At the r²SCAN+rVV10 level, Ga3AlInAsSb4 in Cm (remark: doubtful: it includes the strain energy of another functional's geometry) shows an energy of mixing from Ga3Al2AsSb4 and Ga3In2AsSb4 in the Cm structure of 0.284 meV/atom.